Computed values

The band of the antisymmetric Si-H stretch of SiH3 bonded to Ge (2 modes per cell) at the reacting site after the step Si2H6(g) → SiH3* + SiH3* (at the two atoms of one dimer (bare Si and bare Ge)) on otherwise H-covered Si(001)-2×1 (2.4 nm² cell) was studied in r2SCAN+rVV10 (remark: not checked against measurements; the product may have lower forms), where its infrared intensity (per cell, field normal to the surface) equals 9.5 km/mol.
Within LAK on r2SCAN geometries, an O atom (bonded to 2 In and 2 Zn; 3.09 Å from the defect) at an O vacancy holding one H (charge -1; as H on metal; the missing O was bonded to 1 In and 3 Zn; nearest metals Zn at 1.7 Å, In at 1.8 Å, Zn at 2.2 Å, Zn at 2.5 Å and Zn at 3.5 Å) in amorphous mixed oxide of indium, gallium and zinc in the atomic proportions 1:1:2 (remark: such values missed their lab check; a learned potential made the glass; it may ionize in a larger cell; metals trap two of the electrons, and in HSE06 such forms are almost never as stable as charge +1) is found to have a quadrupole coupling C_Q of ¹⁷O of -2.55 MHz.
A surface Ti atom (bonded to 4 O and F, and to I of the adsorbate; 1.7 Å below the adsorbate-free surface's top heavy atom) beside reacted SiH2I2 (split into FH2ISi (with F from the slab, with no bond to the surface) and I (on Ti)) on fluorinated anatase TiO2(101), with 5.2 terminal F and 5.2 bridging F per nm² (coverage 0.86 per nm²) was studied in r2SCAN on r2SCAN+rVV10 geometries (remark: other products may be lower; less sure, as electrons probably drifted into a level that the hole pulls down), where its Bader charge of Ti (with the core hole, counting its charge) equals 1.93 e.
Within RPBE//rev-vdW-DF2, the reaction Zr(CH3)2Cp2* → Zr(cyclo[CCHCHCHCH])(CH3)2(Cp)* + H* on Al-terminated D023-ZrAl3(110) is found to have an energy of the transition state relative to the gas-phase reactant of 1.33 eV.
Within PBEsol, a single Ti_ad on clean Al$_2$O$_3$(0001) (α phase) (remark: the same calculation in r2SCAN+rVV10 missed its lab check on metal adatoms) is found to have an adsorption energy from the free atom (negative if bound) of -3.617 eV.
the dissociation of adsorbed CH$_2$CF$_2$ into adsorbed CHCF$_2$ and H on Ir(100) was studied in rev-vdW-DF2 (remark: not checked against measurements), where its reaction energy (each species adsorbed separately) equals -0.22 eV.
An O atom (bonded to 3 Ga at 1.87 to 1.91 Å) (the higher in coupling of 2 such) in Ga$_2$O$_3$ (amorphous) (sample 7, generated by quenching, no defect introduced) was studied in r²SCAN (remark: such values missed their lab check; a learned potential made the glass), where its quadrupole coupling C_Q of ¹⁷O equals 7.03 MHz and its field-gradient asymmetry η equals 0.18.
Within HSE06 on r2SCAN+rVV10 geometries, zinc-blende-type ZnS alloyed with Cd at a cation fraction of 41.7% (0 GPa, Zn$_{28}$Cd$_{20}$S$_{48}$ quasirandom supercell, single configuration) (remark: not checked against measurements) is found to have an energy relative to the wurtzite phase of -4.0 meV per formula unit.
Within r2SCAN+rVV10 with HSE06 band edges, Pb on In's site in zinc-blende InSb [F-43m] (in the growth that favours it most, with chemical potentials relative to the elements of -0.07 eV for Pb and -0.41 eV for In) (remark: an unsure finite-size correction; not checked against measurements) is found to have a formation energy with Fermi level at valence band top (charge +1) of 0.23 eV, a formation energy with Fermi level at valence band top (charge -1) of 1.74 eV and a formation energy with Fermi level in mid gap of 0.41 eV.
Within r²SCAN, an O vacancy with added F near the interface of amorphous La2O3 on amorphous SiO2 (0.3 Å into the amorphous SiO2 from interface 1) (remark: one site in one model; includes a wider rearrangement of the stack; its depth differs with its charge; not checked against measurements) is found to have a binding energy (positive if bound) relative to interstitial F 4.8 Å into the amorphous SiO2 (Fermi level at the CBM of amorphous La2O3) of 0.93 eV.
Within optB88-vdW//rev-vdW-DF2, H$_2$ coadsorbed with acac on Mo(110) (acac preadsorbed at 2.3 nm⁻²) (1.75 nm² cell, acac: acetylacetonate) (remark: the same calculation in rev-vdW-DF2 missed its lab check on clean surfaces; the layer has a lower arrangement that the search missed) is found to have an adsorption energy (negative if bound) of -0.23 eV.
an α-In2Se3-type monolayer of AlGaSeTe2 (Te-Al-Se-Ga-Te from the bottom) (the polar form is the one with its fourfold metal below, in a form with the polarity reversed, on its own relaxed lattice) was studied in LDA (remark: not checked against measurements; the gap closes away from the polar form, so it's sensitive to the k-mesh; the polar form is unstable), where its energy relative to the polar form equals -386.98 meV per 5-atom cell.
intermediate II of the aqueous-phase hydrolysis of Si–O in Si(OSiH$_3$)F$_2$–OSiH$_3$ (SiO$_2$ cluster) (2 further explicit waters, in pure water, associative path; at this point: adduct) was studied in ωB97M-V/SMD//B3LYP-D4, where its Si-O Wiberg bond order (bond to the leaving group) equals 0.69, its intrinsic atomic orbital charge on the central Si equals 1.95 e and its intrinsic atomic orbital charge on the leaving O equals -1.02 e.
An O atom (bonded to 2 Ga and 1 Zn; 2.64 Å from the defect) at interstitial H (charge -1; as H on metal; nearest metals Ga at 1.7 Å, Zn at 1.8 Å, Ga at 2.2 Å, Zn at 3.0 Å and Ga at 3.1 Å) in non-crystalline Ga-Zn oxide of metal composition Ga:Zn = 2:1 was studied in r²SCAN (remark: such values missed their lab check; a learned potential made the glass; usually not the lowest form at this charge), where its quadrupole coupling C_Q of ¹⁷O equals 5.17 MHz and its field-gradient asymmetry η equals 0.42.
Within r2SCAN+rVV10//rev-vdW-DF2, the reaction HCOOH* → HCO* + OH* on Ru(0001) precovered with 2.5 acac per nm² (1.59 nm² cell, acac: acetylacetonate) (remark: the same calculation in rev-vdW-DF2 missed its lab check on clean surfaces' barriers; the clean surface's cell may differ in width) is found to have an energy of the transition state less that on the clean surface, both relative to the gas of 0.09 eV.
A C atom (in a molecule with no bond to the surface; bonded to N and 3 C; one of 2 alike) of intact adsorbed Mo(NtBu)2(NMe2)2 on NH$_2$/NH-terminated β-Si$_3$N$_4$(0001) with 6.0 NH$_2$ nm⁻² and 6.0 NH nm⁻² (0.67 nm⁻² coverage) was studied in r2SCAN ΔSCF on r2SCAN+rVV10 geometries (remark: not checked against measurements), where its core-level C 1s binding-energy shift (relative to C bonded to N and 3 C in gaseous Mo(NtBu)2(NMe2)2) equals -0.37 eV, its initial-state part of the C 1s shift (relative to C bonded to N and 3 C in gaseous Mo(NtBu)2(NMe2)2) equals 0.19 eV and its final-state (screening) part of the C 1s shift (relative to C bonded to N and 3 C in gaseous Mo(NtBu)2(NMe2)2) equals -0.56 eV.
Within r²SCAN, Be on Al's site next to Mg on Al's site in wurtzite AlN [P63mc] (in its lowest form at each charge) (remark: its two charges lie on unlike sites or axes; not checked against measurements) is found to have a transition level above valence band (0/-1) of 0.29 eV, a pressure coefficient of the transition level's height above the valence band (0/-1) of -17 meV/GPa and a pressure coefficient of the transition level's depth below the conduction band (0/-1) of 59 meV/GPa.
An isolated [100] nanowire with a diameter of 0.81 nm, made of Al$_3$Hf [No. 139] (Al3Ti-type (D022), 12 atoms per axial period, composition Al$_9$Hf$_3$) was studied in r²SCAN (remark: this method missed its lab check on elements' work functions; magnetic here, unlike the bulk, perhaps spuriously), where its work function equals 3.90 eV.
Within RPBE on rescaled r2SCAN geometries, N at a vacancy trap on the C sublattice of CTa$_2$ [No. 164] (N in 6-fold Ta coordination) (remark: not checked against measurements) is found to have a binding energy of interstitial N to the vacancy (positive if they attract, without zero-point energy) of 2.97 eV and a binding energy of interstitial N to the vacancy (positive if they attract, with zero-point energy from r2SCAN) of 2.98 eV.
Within r2SCAN-D4//ωB97X-D3(BJ), the gas-phase dissociative electron attachment e⁻ + Cr(CO)4(NH3) → Cr(CO)3(NH3)⁻ + CO (remark: not checked against measurements; the double hybrid and the other functionals disagree) is found to have a thermochemical threshold energy at 0 K of 0.86 eV.
Within LAK + Landauer transport, H at the Σ19 (331)[1-10] symmetric tilt grain boundary in fcc Cu (interstitial, 0.9 solute atoms per nm²) (remark: the same calculation in r2SCAN missed its lab check on pure metals' clean boundaries; may not be converged) is found to have a specific resistance added to the clean boundary's of 0.017 fΩ m², a specific resistance of 0.281 fΩ m², a mean electron reflection probability of 24.5 % and a Landauer conductance per area of 0.8719 ×10¹⁵ S/m².
Within RPBE, diffusion of Cl along the coincidence interface between Rh(111) and N-terminated TiN(111) (surface cell ratio 16:13, misorientation 13.9°, ε1 = -0.4% and ε2 = -0.4% in TiN) (remark: the same calculation in r2SCAN missed its lab check; an idealized interface) is found to have an energy of the substitutional Cl above the most stable state of Cl there of 0.15 eV and an energy of the pair of substitutional Cl and a vacancy on Rh sites above the most stable state of Cl there of 0.00 eV.
A surface Hf atom (bonded to 4 O, and to 2 O of the adsorbate; 0.8 Å below the adsorbate-free surface's top heavy atom) beside reacted H2O2 (split into HO2 (on Hf) and H (on O)) on bare monoclinic HfO2(001) (coverage 0.95 per nm²) was studied in PBEsol ΔSCF on r2SCAN+rVV10 geometries (remark: its lab check passed, but had no case like this; the surface is metastable, as it has a lower form; its calibration, in a metal, may not carry over; other products may be lower; less sure for a transition metal in a compound), where its core-level Hf 4f7/2 binding energy (from the vacuum level of the adsorbate-free surface, calibrated to one measured line) equals 21.64 eV.
Within r²SCAN, substitutional Na on the Ga site at a pure-edge threading dislocation (b = a) in GaN [No. 186] (Burgers vector 1/3⟨11-20⟩, line along [0001], glide plane (1-100), core structure: 8 ring, one defect per 10.4 Å of line) is found to have a distance from Na to its nearest atom (at the core, charge -1) of 2.34 Å, a Löwdin charge of Na (at the core, charge -1) of 0.79 e, a Hirshfeld moment of Na (at the core, charge -1) of 0.01 μB, a distance of its best site from the core's centre (charge -1) of 2.3 Å and an excess Voronoi volume of its best site in the clean core (charge -1) of 15.6 %.